## Ti6Pb2O (P-3m1)
DFT (r2SCAN) results
mean interband ε″ (800–2500 nm): 40

## Zr2ZnGa3 (Fmmm)
DFT (r2SCAN) results
mean interband ε″ (800–2500 nm): 25

## Ti5Ni4P4 (I4/m)
DFT (r2SCAN) results
mean interband ε″ (800–2500 nm): 36

## Sr₂MnCrO₆ (P4/mmm, #123)
r²SCAN+U results
mean interband ε″ (800–2500 nm): 2.4

## LaCoPdAs₂ (P4/nmm, #129)
DFT (r2SCAN) results
mean interband ε″ (800–2500 nm): 24

## ScMn4P2 (P42/mnm)
DFT (r2SCAN) results
mean interband ε″ (800–2500 nm): 32

## La₂InSb₄ (P4̄m2, #115)
r²SCAN+rVV10 results
mean interband ε″ (800–2500 nm): 16

## TiZn₂In (P4/mmm, #123)
DFT (r2SCAN) results
mean interband ε″ (800–2500 nm): 19

## Li₂MgPd₄Al (R3̄m, #166)
DFT (r2SCAN) results
mean interband ε″ (800–2500 nm): 36

## NiSi2 (Cmce)
DFT (r2SCAN) results
mean interband ε″ (800–2500 nm): 31

## Sc₂Pt₂Ga₃Ge (Cm, #8)
DFT (r2SCAN) results
mean interband ε″ (800–2500 nm): 27

## Pd₁₅Zn₄Bi (P4/mmm, #123)
DFT (r2SCAN) results
mean interband ε″ (800–2500 nm): 51

## La7Ga3N2 (Cmmm)
DFT (r2SCAN) results
mean interband ε″ (800–2500 nm): 34

## CaPdZnGe₂ (I4̄m2, #119)
DFT (r2SCAN) results
mean interband ε″ (800–2500 nm): 22

## ScPdGa2 (Pnma)
DFT (r2SCAN) results
mean interband ε″ (800–2500 nm): 29

## Au₁₀Zn₆Ga (P3̄1m, #162)
DFT (r2SCAN) results
mean interband ε″ (800–2500 nm): 50

## Sc₃Zr (Imm2, #44)
DFT (r2SCAN) results
mean interband ε″ (800–2500 nm): 30

## Ti₄Mn₃Ga (P4/mmm, #123)
DFT (r2SCAN) results
mean interband ε″ (800–2500 nm): 30

## Ti₆MoZn₅ (Cmmm, #65)
DFT (r2SCAN) results
mean interband ε″ (800–2500 nm): 31

## TaCrGaC (P6₃mc, #186)
DFT (r2SCAN) results
mean interband ε″ (800–2500 nm): 37

## Ni₄Zn (I4/m, #87)
DFT (r2SCAN) results
mean interband ε″ (800–2500 nm): 47

## WRu3 (Pmmn)
DFT (r2SCAN) results
mean interband ε″ (800–2500 nm): 56

## MgTiCo₂ (P4/mmm, #123)
DFT (r2SCAN) results
mean interband ε″ (800–2500 nm): 21

## Ba₂Ir₂Si₂B (C2/m, #12)
DFT (r2SCAN) results
mean interband ε″ (800–2500 nm): 14

## Y₅In₂Ge₂ (Cmce, #64)
DFT (r2SCAN) results
mean interband ε″ (800–2500 nm): 30

## Gd₂CBr (P6₃/mmc, #194)
DFT (r2SCAN) results
mean interband ε″ (800–2500 nm): 11

## CuAg₅ (Cm, #8)
DFT (r2SCAN) results
mean interband ε″ (800–2500 nm): 3.5

## RhIr6Pt (P4/mmm)
DFT (r2SCAN) results
mean interband ε″ (800–2500 nm): 60

## Sr₂NiCuSn₄ (Amm2, #38)
DFT (r2SCAN) results
mean interband ε″ (800–2500 nm): 24

## Nb₂RhCu (P4/mmm, #123)
DFT (r2SCAN) results
mean interband ε″ (800–2500 nm): 52

## ZrGe₂ (Cmcm, #63)
DFT (r2SCAN) results
mean interband ε″ (800–2500 nm): 34

## CaLaCu₂Ge₄ (Amm2, #38)
DFT (r2SCAN) results
mean interband ε″ (800–2500 nm): 30